Computed values

formula; symmetry; functional; result
NiCl2·4H2O; P21/c; r2SCAN+U+rVV10; "average QTAIM atomic volume of Ni 9.3 Å3; average QTAIM atomic volume of O 15.4 Å3; average QTAIM atomic volume of H 1.9 Å3; average QTAIM atomic volume of Cl 28.5 Å3"
Ba2GdNpO6; Fm-3m; r2SCAN+U; "average QTAIM atomic volume of Ba 25.0 Å3; average QTAIM atomic volume of Gd 13.8 Å3; average QTAIM atomic volume of Np 14.5 Å3; average QTAIM atomic volume of O 15.2 Å3"
iron rhenium oxide (FeRe2O8); C2/m, no. 12; r2SCAN+U+rVV10; "average QTAIM atomic volume of Fe 9.2 Å3; average QTAIM atomic volume of Re 11.3 Å3; average QTAIM atomic volume of O 15.9 Å3"
Ni2SbTe2; P63/mmc; r2SCAN+rVV10; "average QTAIM atomic volume of Ni 12.7 Å3; average QTAIM atomic volume of Sb 20.3 Å3; average QTAIM atomic volume of Te 29.2 Å3"
AgPbCl3; Cm; r2SCAN+rVV10; "average QTAIM atomic volume of Ag 19.8 Å3; average QTAIM atomic volume of Pb 24.0 Å3; average QTAIM atomic volume of Cl 30.3 Å3"
intermetallic VRh2Zn; Fm-3m, no. 225; DFT-r2SCAN; "average QTAIM atomic volume of V 9.4 Å3; average QTAIM atomic volume of Rh 16.8 Å3; average QTAIM atomic volume of Zn 10.7 Å3"
SnLi2GeSe4; Cm, no. 8; r2SCAN+rVV10; "average QTAIM atomic volume of Li 4.0 Å3; average QTAIM atomic volume of Sn 27.0 Å3; average QTAIM atomic volume of Ge 15.1 Å3; average QTAIM atomic volume of Se 35.9 Å3"
strontium zinc indium germanide (Sr2Zn3InGe4); P-4m2, no. 115; DFT-r2SCAN; "average QTAIM atomic volume of Sr 19.5 Å3; average QTAIM atomic volume of Zn 17.2 Å3; average QTAIM atomic volume of In 22.8 Å3; average QTAIM atomic volume of Ge 25.6 Å3"
KC3O3; Fddd, no. 70; DFT-r2SCAN; "average QTAIM atomic volume of K 19.8 Å3; average QTAIM atomic volume of C 7.9 Å3; average QTAIM atomic volume of O 17.4 Å3"
Ru2Tl4OCl10; I4/mmm, no. 139; r2SCAN+rVV10; "average QTAIM atomic volume of Tl 28.6 Å3; average QTAIM atomic volume of Ru 12.1 Å3; average QTAIM atomic volume of O 12.1 Å3; average QTAIM atomic volume of Cl 26.8 Å3"
rubidium lutetium fluoride (RbLuF4); Cmcm, no. 63; DFT-r2SCAN; "average QTAIM atomic volume of Rb 27.0 Å3; average QTAIM atomic volume of Lu 11.9 Å3; average QTAIM atomic volume of F 17.9 Å3"
magnesium manganese sulfide (MgMn5S8); I-4m2, no. 119; DFT-r2SCAN; "average QTAIM atomic volume of Mg 6.3 Å3; average QTAIM atomic volume of Mn 10.9 Å3; average QTAIM atomic volume of S 25.7 Å3"
Cu3Nb2O8; P-1; r2SCAN+U; "average QTAIM atomic volume of Cu 10.0 Å3; average QTAIM atomic volume of Nb 9.9 Å3; average QTAIM atomic volume of O 14.0 Å3"
potassium manganese oxide (KMnO4); Pnma, no. 62; DFT-r2SCAN; "average QTAIM atomic volume of K 19.1 Å3; average QTAIM atomic volume of Mn 7.0 Å3; average QTAIM atomic volume of O 17.0 Å3"
scandium zirconium gold nitride (Sc2ZrAuN); P4/mmm, no. 123; DFT-r2SCAN; "average QTAIM atomic volume of Sc 10.9 Å3; average QTAIM atomic volume of Zr 14.8 Å3; average QTAIM atomic volume of Au 35.3 Å3; average QTAIM atomic volume of N 13.1 Å3"
intermetallic Sc4Mg3Ag2; C2/m, no. 12; DFT-r2SCAN; "average QTAIM atomic volume of Sc 19.4 Å3; average QTAIM atomic volume of Mg 13.9 Å3; average QTAIM atomic volume of Ag 35.3 Å3"
lead oxide (PbO); Cmce, no. 64; r2SCAN+rVV10; "average QTAIM atomic volume of Pb 23.9 Å3; average QTAIM atomic volume of O 13.5 Å3"
Ag6Zn; R-3m; DFT-r2SCAN; "average QTAIM atomic volume of Ag 17.4 Å3; average QTAIM atomic volume of Zn 14.0 Å3"
zinc titanium niobium oxide (ZnTiNb2O8); P2, no. 3; DFT-r2SCAN; "average QTAIM atomic volume of Zn 8.9 Å3; average QTAIM atomic volume of Ti 6.9 Å3; average QTAIM atomic volume of Nb 9.1 Å3; average QTAIM atomic volume of O 12.3 Å3"
intermetallic Rh4CuGa3; Pmmm, no. 47; DFT-r2SCAN; "average QTAIM atomic volume of Rh 16.0 Å3; average QTAIM atomic volume of Cu 10.7 Å3; average QTAIM atomic volume of Ga 10.6 Å3"
intermetallic Mg3TiPt4; P4/mmm, no. 123; DFT-r2SCAN; "average QTAIM atomic volume of Mg 5.2 Å3; average QTAIM atomic volume of Ti 9.4 Å3; average QTAIM atomic volume of Pt 24.8 Å3"
potassium thallium indium telluride (K2TlInTe4); I-42m, no. 121; r2SCAN+rVV10; "average QTAIM atomic volume of K 21.7 Å3; average QTAIM atomic volume of Tl 26.9 Å3; average QTAIM atomic volume of In 22.7 Å3; average QTAIM atomic volume of Te 45.0 Å3"
LiNa2AsSe4; I-4, no. 82; r2SCAN+rVV10; "average QTAIM atomic volume of Na 10.8 Å3; average QTAIM atomic volume of Li 3.9 Å3; average QTAIM atomic volume of As 17.1 Å3; average QTAIM atomic volume of Se 39.6 Å3"
Co5Ga; C2/m; DFT-r2SCAN; "average QTAIM atomic volume of Co 11.2 Å3; average QTAIM atomic volume of Ga 11.7 Å3"
La3Zn4Al4; Immm; DFT-r2SCAN; "average QTAIM atomic volume of La 24.1 Å3; average QTAIM atomic volume of Zn 24.9 Å3; average QTAIM atomic volume of Al 18.4 Å3"
Tl2Na2B10O17; C2/c, no. 15; DFT-r2SCAN; "average QTAIM atomic volume of Na 8.5 Å3; average QTAIM atomic volume of Tl 33.5 Å3; average QTAIM atomic volume of B 1.4 Å3; average QTAIM atomic volume of O 15.4 Å3"
Ce2O3; P-3m1; r2SCAN+U; "average QTAIM atomic volume of Ce 18.1 Å3; average QTAIM atomic volume of O 14.4 Å3"
Ba2Pd5Ga4; Fmmm; DFT-r2SCAN; "average QTAIM atomic volume of Ba 25.8 Å3; average QTAIM atomic volume of Pd 21.8 Å3; average QTAIM atomic volume of Ga 17.0 Å3"
C7H3Li2NO4; C2/c, no. 15; r2SCAN+rVV10; "average QTAIM atomic volume of Li 3.1 Å3; average QTAIM atomic volume of C 8.6 Å3; average QTAIM atomic volume of O 17.4 Å3; average QTAIM atomic volume of N 16.5 Å3; average QTAIM atomic volume of H 6.2 Å3"
intermetallic La5Pt2In; I4/mcm, no. 140; DFT-r2SCAN; "average QTAIM atomic volume of La 26.7 Å3; average QTAIM atomic volume of Pt 32.2 Å3; average QTAIM atomic volume of In 42.9 Å3"
radium manganese fluoride (RaMn2F6); P-31m, no. 162; r2SCAN+U; "average QTAIM atomic volume of Ra 30.9 Å3; average QTAIM atomic volume of Mn 10.0 Å3; average QTAIM atomic volume of F 17.0 Å3"
intermetallic YbCu4Ga8; I4/mmm, no. 139; DFT-r2SCAN; "average QTAIM atomic volume of Yb 15.8 Å3; average QTAIM atomic volume of Cu 13.4 Å3; average QTAIM atomic volume of Ga 16.0 Å3"